Computed values

When an interstitial Li atom (Liᵢ) in zincite (ZnO) is calculated with HSE06 (remark: shallow levels aren't counted), the most favorable charge state for all E_F from VBM to CBM is 1 e.
When the Zn-Si pair (Zn_{Ga}–Si_{Ga}) in wurtzite GaN is calculated with HSE06 (remark: shallow levels aren't counted), the most favorable charge state for all E_F from VBM to CBM is 0 e.
When the F-N pair (Fᵢ–N_{Si}) in diamond cubic Si is calculated with HSE06 (remark: shallow levels aren't counted), the most favorable charge state for all E_F from VBM to CBM is 0 e.
When Cl on Se's site in zinc-blende ZnSe (F-43m) is calculated with HSE06 (remark: shallow levels aren't counted), the most favorable charge state for all E_F from VBM to CBM is 1 e.